Simulation summary

formula, symmetry, functional, result
Nb2GaC, R-3m, HISS, DOS near E_F (about ±0.2 eV) 0.346 states/eV per atom; Fermi-surface average of v_F 6.139 10⁵ m/s
hafnium molybdenum silicide (Hf2MoSi6), C222, SevenNet-0 (machine-learned potential), lowest zone-center optical phonon frequency (negative if imaginary) 72.83 cm-1
KRbPdH2, Cmcm, r2SCAN, formation energy from the elements -0.30 eV atom⁻¹
Cu-Ag-Bi compound CuAgBi, P63mc, HSE06, calculated bandgap energy 0.00 eV